Q: What does r2SCAN give for Tl2MgRh3F12 (#166)?
A: The sizes of spin moments (with spin-orbit coupling, Rh) is 0.25 μB and the net spin moment (with spin-orbit coupling) is 1.01 μB per formula unit.

Q: What does r2SCAN+rVV10 give for KAl2(PO4)2(OH)·4H2O (#32)?
A: The hole density of states mass is 12 m_e, the effective density of valence states at 300 K is 1.1e+21 per cm³ and the distance to the next valence band is 0.00 eV.

Q: What does r2SCAN give for TiPd9Zn2 (#123)?
A: The absorption of a small sphere in water (400 to 700 nm) is 12 μm²/μm³ and the absorption of a small sphere in water (700 to 1350 nm) is 4.1 μm²/μm³.

Q: What does r2SCAN give for Na6Be8O11 (#2)?
A: The hole mass (at 16° from c) is 2.5 m_e, the hole mass (at 24° from [1−1−1]) is 6.8 m_e and the hole mass (at 24° from the normal to the bc plane) is 16 m_e.

Q: What does r2SCAN+rVV10 shifted to the HSE06 gap give for Sr3ScP3 (#14)?
A: The theoretical onset above band gap is 0.02 eV, the onset of direct absorption at 10 per μm is 2.61 eV, the direct absorption at 589 nm is 0.00 per μm and the efficiency of an ideal solar cell 0.5 μm thick by direct absorption is 14.9 %.

Q: What does r2SCAN+rVV10 give for Cs6AmS4 (#186)?
A: The volume is 40 Å³ per atom.

Q: What does r2SCAN+rVV10 give for FrHI4 (#2)?
A: The electrons per atom (filled shells, H 1s) is 0.7, the band centre from the valence band top (filled shells, H 1s) is -4.57 eV, the electrons per atom (filled shells, I 5p) is 5.2 and the band centre from the valence band top (filled shells, I 5p) is -1.44 eV.

Task: estimate the HSE06 result for Pu2Ti2O7 (#12).
Answer: theoretical band gap 3.0 eV

Task: estimate the r2SCAN shifted to the HSE06 gap result for Sr2NbN3 (#36).
Answer: onset of direct absorption at 1 per μm 3.67 eV, theoretical onset above band gap 0.26 eV, onset of direct absorption at 10 per μm 4.05 eV, direct absorption at 589 nm 0.00 per μm and efficiency of an ideal solar cell 0.5 μm thick by direct absorption 0.7 %

Task: estimate the r2SCAN result for CaCu3Ir4O12 (#204).
Answer: magnetisation 0.052 T and spin polarisation at Fermi level -74 %

Task: estimate the HSE06 result for RbKPbBr4 (#107).
Answer: theoretical band gap 2.8 eV

Task: estimate the HSE06 result for Ti2VSe4 (C2/m).
Answer: theoretical least direct gap 1.15 eV